Ti6PdSn [Pm-3] / WC (remark: doubtful: the average over energy may be far from the value at the Fermi level itself, and can even change the other way) / average DOS within approximately ±0.2 eV of the Fermi level: 1.178 states/eV per atom
Zn2InHgAl2 [P4mm, No. 99] / DFT-r2SCAN / ρ: 7.353 g/cm^3 / avg. NN distance rNN: 2.667 Å / mean In–neighbor distance (13 nearest neighbors): 3.163 Å / mean Hg–neighbor distance (13 nearest neighbors): 3.171 Å
TiAl2 [Cmmm], +2.25% shear strain between [100] and [001] / DFT-PBEsol / frequency of the lowest Γ-point optical mode (negative values denote imaginary frequencies): 219.1 1/cm
CoNiGeSi [Pmc2_1, No. 26] / HISS / average DOS within approximately ±0.2 eV of the Fermi level: 0.131 states/eV per atom